Simulation summary

MgCd2ZnTe4 in P3m1 / MACE-MPA-0+D3(BJ) (machine-learned potential) / K0 42 GPa